First-principles data

gaseous Mn(allyl)2 by PBE0-D3(BJ) (remark: a ground state's spin is unsure) -> energy of the sextet relative to the quartet 3.1 kJ/mol